Simulation summary

r2SCAN+U run on GdCu3(OH)6Cl3 (space group No. 164) finished: calculated least direct gap = 2.38 eV